Calculated properties

Crystal  Space group  Theory  Result
intermetallic Ca₈Pd₂Sn  C2/m, monoclinic  r2SCAN meta-GGA  nearest neighbours (Ca–Pd) 2.97 Å; nearest neighbours (Ca–Sn) 3.30 Å
intermetallic K₄Pb₉  P2₁/m, monoclinic  r2SCAN meta-GGA  nearest neighbours (Pb–Pb) 3.09 Å; nearest neighbours (K–Pb) 3.59 Å